1. Pt2Al [Pnma]: rev-vdW-DF2 enthalpy of formation at 298 K (harmonic approximation) -0.852 eV/atom
2. wurtzite Al0.67Sc0.33N with As on 2.08% of the anion sites, stress-free, one quasi-random Al32Sc16N47As cell: GGA-PBEsol open-circuit LA velocity along c, vL^D 8.45 km/s
3. N/γ-TiAl(110) (Al-terminated), 1.37 nm² surface supercell: RPBE//rev-vdW-DF2 (remark: not checked against measurements; the surface itself rearranges; lies above a mixture of thinner and denser layers in rev-vdW-DF2) average formation energy per adsorbate at a coverage of 6.6 nm⁻², relative to gas-phase N2 -1.16 eV, average formation energy per adsorbate at a coverage of 8.8 nm⁻², relative to gas-phase N2 -1.10 eV
4. amorphous Al2O3/amorphous In3GaZn2O8 heterostructure, In atom (bonded to 4 O at 2.14 to 2.29 Å and 1 Zn at 2.60 Å; 2.2 Å from the defect's centre; 4.6 Å into the amorphous In3GaZn2O8 from the interface) at an O vacancy (charge 0; 2.8 Å into the amorphous In3GaZn2O8 from the interface) in a stack: HSE (remark: one small model of the interface; includes a wider rearrangement of the stack) q_In (IAO, ground state) 0.55 e